Simulation summary

amorphous 1:3:6 indium-gallium-zinc oxide, Zn atom (bonded to 4 O; 3.33 Å from the defect) at interstitial H (charge +1; as a hydroxyl; nearest metals Zn at 2.5 Å, Ga at 2.7 Å, In at 2.8 Å, Zn at 3.0 Å and Zn at 3.1 Å); r2SCAN (remark: not checked against measurements; a learned potential made the glass; without the cell's charged background, about 0.2 eV higher per unit of positive charge; with the core hole its sign may differ); initial-state ΔBE(Zn 1s) vs. the Zn mean in the defect-free film 0.22 eV; initial-state contribution to the Zn 1s binding energy shift, referenced to the same atom with no defect present -0.07 eV
amorphous oxide of In and Zn in the atomic ratio 1:5, Zn atom (with a share of the trapped electrons; neighbours O at 1.98, 2.06 and 2.09 Å; nearest metal Zn at 2.60 Å; 1.67 Å from the defect) at an O vacancy (charge 0; the missing O was bonded to 1 In and 3 Zn; nearest metals Zn at 1.7 Å, Zn at 1.7 Å, Zn at 1.7 Å, In at 2.5 Å and In at 3.4 Å); r2SCAN (remark: not checked against measurements; a learned potential made the glass; with the core hole its sign may differ); initial-state ΔBE(Zn 1s) vs. the Zn mean in the defect-free film 0.69 eV; initial-state contribution to the Zn 1s binding energy shift, referenced to the same atom with no defect present 0.97 eV
amorphous In-Ga-Zn oxide (In:Ga:Zn = 1:4:1), Zn atom (bonded to 4 O; 2.63 Å from the defect) at an O vacancy holding two H (charge +2; as one H on metal and a hydroxyl; the missing O was bonded to 3 Ga and 1 Zn; nearest metals Ga at 1.8 Å, Ga at 2.0 Å, Ga at 2.4 Å, Zn at 2.7 Å and Ga at 3.5 Å); r2SCAN (remark: not checked against measurements; a learned potential made the glass; without the cell's charged background, about 0.2 eV higher per unit of positive charge; with the core hole its sign may differ); initial-state ΔBE(Zn 1s) vs. the Zn mean in the defect-free film 0.20 eV; initial-state contribution to the Zn 1s binding energy shift, referenced to the same atom with no defect present -0.05 eV
amorphous oxide of Ga and Zn in the atomic ratio 2:1, Zn atom (with a share of the trapped electrons; neighbours O at 2.10, 2.12 and 2.14 Å; nearest metal Ga at 2.43 Å; 4.0 Å from the defect) at interstitial H (charge -1; as a hydroxyl; nearest metals Ga at 2.4 Å, Zn at 2.7 Å, Ga at 2.8 Å, Ga at 3.0 Å and Ga at 3.0 Å); r2SCAN (remark: not checked against measurements; a learned potential made the glass; metals trap two of the electrons; without the cell's charged background, about 0.2 eV higher per unit of positive charge; with the core hole its sign may differ); initial-state ΔBE(Zn 1s) vs. the Zn mean in the defect-free film 0.65 eV; initial-state contribution to the Zn 1s binding energy shift, referenced to the same atom with no defect present 0.50 eV
amorphous 5:1:6 indium-gallium-zinc oxide, Zn atom (bonded to 3 O; to 4 O without the defect; 1.52 Å from the defect) at an O vacancy (charge 0; the missing O was bonded to 4 Zn; nearest metals Zn at 1.5 Å, Zn at 1.6 Å, Zn at 1.7 Å, Zn at 2.9 Å and Zn at 3.2 Å); r2SCAN (remark: not checked against measurements; a learned potential made the glass; with the core hole its sign may differ); initial-state ΔBE(Zn 1s) vs. the Zn mean in the defect-free film 0.62 eV; initial-state contribution to the Zn 1s binding energy shift, referenced to the same atom with no defect present 0.69 eV
amorphous In-Zn oxide (In:Zn = 1:2), Zn atom (bonded to 4 O; 2.24 Å from the defect) at interstitial H (charge -1; as a hydroxyl; nearest metals Zn at 2.2 Å, Zn at 2.2 Å, Zn at 2.6 Å, In at 2.7 Å and In at 2.9 Å); r2SCAN (remark: not checked against measurements; a learned potential made the glass; it may ionize in a larger cell; metals trap two of the electrons, and in HSE06 such forms are almost never as stable as charge +1; without the cell's charged background, about 0.2 eV higher per unit of positive charge; with the core hole its sign may differ); initial-state ΔBE(Zn 1s) vs. the Zn mean in the defect-free film 0.36 eV; initial-state contribution to the Zn 1s binding energy shift, referenced to the same atom with no defect present 0.35 eV
amorphous oxide of Ga and Zn in the atomic ratio 1:5, Zn atom (bonded to 4 O; 3.41 Å from the defect) at an O vacancy (charge 0; the missing O was bonded to 1 Ga and 3 Zn; nearest metals Zn at 1.4 Å, Zn at 1.8 Å, Zn at 1.9 Å, Ga at 3.0 Å and Zn at 3.4 Å); r2SCAN (remark: not checked against measurements; a learned potential made the glass; includes a lasting rearrangement of the glass; with the core hole its sign may differ); initial-state ΔBE(Zn 1s) vs. the Zn mean in the defect-free film 0.12 eV; initial-state contribution to the Zn 1s binding energy shift, referenced to the same atom with no defect present -0.16 eV
amorphous oxide of Ga and Zn in the atomic ratio 1:1, Zn atom (bonded to 5 O; to 4 O without the defect; 3.97 Å from the defect) at interstitial H (charge -1; as H on metal; nearest metals Zn at 1.6 Å, Zn at 1.7 Å, Ga at 3.2 Å, Ga at 3.2 Å and Ga at 3.5 Å); r2SCAN (remark: not checked against measurements; a learned potential made the glass; usually not the lowest form at this charge; includes a lasting rearrangement of the glass; without the cell's charged background, about 0.2 eV higher per unit of positive charge; with the core hole its sign may differ); initial-state ΔBE(Zn 1s) vs. the Zn mean in the defect-free film -0.12 eV; initial-state contribution to the Zn 1s binding energy shift, referenced to the same atom with no defect present 0.04 eV
amorphous oxide of In and Zn in the atomic ratio 1:1, Zn atom (neighbours O at 1.99, 2.01 and 2.03 Å; H at 1.66 Å; nearest metal Zn at 2.77 Å; 1.66 Å from the defect) at an O vacancy with one H 4.1 Å away (charge -1; as H on metal; the missing O was bonded to 2 In and 2 Zn; the metals nearest to the vacant site are Zn at 1.6 Å, In at 1.8 Å, In at 2.5 Å, In at 3.1 Å and Zn at 3.3 Å); r2SCAN (remark: not checked against measurements; a learned potential made the glass; metals trap two of the electrons, and in HSE06 such forms are almost never as stable as charge +1; without the cell's charged background, about 0.2 eV higher per unit of positive charge; with the core hole its sign may differ); initial-state ΔBE(Zn 1s) vs. the Zn mean in the defect-free film 0.71 eV; initial-state contribution to the Zn 1s binding energy shift, referenced to the same atom with no defect present 0.31 eV
amorphous oxide of Ga and Zn in the atomic ratio 1:2, Zn atom (bonded to 3 O; to 4 O without the defect; 1.84 Å from the defect) at an O vacancy (charge 0; the missing O was bonded to 1 Ga and 3 Zn; nearest metals Zn at 1.4 Å, Zn at 1.8 Å, Zn at 1.8 Å, Ga at 3.2 Å and Zn at 3.2 Å); r2SCAN (remark: not checked against measurements; a learned potential made the glass; includes a lasting rearrangement of the glass; with the core hole its sign may differ); initial-state ΔBE(Zn 1s) vs. the Zn mean in the defect-free film 0.53 eV; initial-state contribution to the Zn 1s binding energy shift, referenced to the same atom with no defect present 0.66 eV
amorphous 2:3:1 indium-gallium-zinc oxide, Zn atom (bonded to 4 O; 2.67 Å from the defect) at interstitial H (charge +1; as a hydroxyl; nearest metals Ga at 2.5 Å, In at 2.6 Å, Zn at 2.7 Å, In at 2.8 Å and Ga at 2.8 Å); r2SCAN (remark: not checked against measurements; a learned potential made the glass; without the cell's charged background, about 0.2 eV higher per unit of positive charge; with the core hole its sign may differ); initial-state ΔBE(Zn 1s) vs. the Zn mean in the defect-free film 0.51 eV; initial-state contribution to the Zn 1s binding energy shift, referenced to the same atom with no defect present 0.30 eV
amorphous 2:1:3 indium-gallium-zinc oxide, Zn atom (bonded to 4 O; to 5 O without the defect; 3.76 Å from the defect) at an O vacancy holding one H (charge -1; as H on metal; the missing O was bonded to 2 In and 2 Zn; nearest metals Zn at 1.7 Å, In at 1.8 Å, Zn at 2.0 Å, In at 2.4 Å and In at 3.5 Å); r2SCAN (remark: not checked against measurements; a learned potential made the glass; it may ionize in a larger cell; metals trap two of the electrons, and in HSE06 such forms are almost never as stable as charge +1; without the cell's charged background, about 0.2 eV higher per unit of positive charge; with the core hole its sign may differ); initial-state ΔBE(Zn 1s) vs. the Zn mean in the defect-free film -0.21 eV; initial-state contribution to the Zn 1s binding energy shift, referenced to the same atom with no defect present -0.05 eV